Calculated properties

compound & symmetry & theory & remark & B0 [GPa] \\
\hline
tetragonal NbSbP2O10 & P4mm, #99 & SevenNet-0 (machine-learned potential) & - & 127 \\
YAgTe2 & P-3m1 & DFT-HSE06 & - & 49 \\
trigonal BaInP & P3m1, #156 & PET-OMat-S (machine-learned potential) & - & 32 \\
cubic MgPtPdSi & F-43m, #216 & DFT-HSE06 & - & 161 \\
cubic CdRhNiPb & F-43m, #216 & HISS & - & 144 \\
monoclinic KAgAu2Se2 & C2/m, #12 & PET-OMat-S (machine-learned potential) & - & 11 \\
monoclinic GeSSe & P21/c, #14 & rVV10 & - & 18 \\
Cr5S4 & I4/m & DFT-PBEsol & not the ground state & 133 \\
orthorhombic TiCoCuAl & Pmmm, #47 & DFT-PBEsol & - & 169 \\
tetragonal CuPt4 & I4/m, #87 & DFT-PBEsol & - & 264 \\
tetragonal RbNaTe & P4/nmm, #129 & DFT-PBEsol & - & 17 \\
CaSnS2 & P4/mmm & SevenNet-l3i5 (machine-learned potential) & - & 48 \\
orthorhombic CSi7 & Amm2, #38 & DFT-r2SCAN & - & 106 \\
CuInZrSe3 & P21/m & DFT-PBEsol & - & 39 \\
trigonal MgCaPt2Al2 & P-3m1, #164 & DFT-PBEsol & - & 79 \\
Sc6Sn2C & P-3m1 & MACE-MPA-0 (machine-learned potential) & - & 57 \\
Sr2AsBr & R-3m & WC & - & 33 \\
monoclinic SnPbS4 & P21/c, #14 & DFT-PBEsol & - & 40 \\
cubic Mo3Cu & Pm-3n, #223 & MACE-MPA-0 (machine-learned potential) & - & 290 \\
monoclinic KRbLaYTeS3 & Pm, #6 & HISS & - & 37 \\
hexagonal Mo4AlC2As & P-6m2, #187 & DFT-PBEsol & - & 209 \\
CsCdBi & P4/nmm & PET-MAD-S 1.6 (machine-learned potential) & - & 16 \\
orthorhombic Sc2RuP & Amm2, #38 & PET-OMAD-S (machine-learned potential) & doubtful: it relaxed to a cell whose proportions differ from the given one's by over 8% & 116 \\
monoclinic YScC & P2/m, #10 & DFT-PBEsol & - & 70 \\
rhombohedral Ca2PI & R-3m, #166 & PET-OMAD-S (machine-learned potential) & - & 34 \\
orthorhombic Ga4PAs2Sb & Amm2, #38 & PET-OMAD-S (machine-learned potential) & - & 61 \\
tetragonal AgCu2Ti & I-4m2, #119 & PET-OMat-S (machine-learned potential) & - & 125 \\
Ga4TeS3Se2 & Cm & DFT-PBEsol & - & 27 \\
hexagonal Mg3Zn2Ag3 & P-62m, #189 & SevenNet-0 (machine-learned potential) & - & 60 \\
SrPbTeO6 & P312 & MACE-MPA-0+D3(BJ) (machine-learned potential) & - & 81 \\
Ti2VC3 & P-3m1 & DFT-HSE06 & - & 300 \\
trigonal K2AgIrH6 & P-3m1, #164 & DFT-PBEsol & - & 24 \\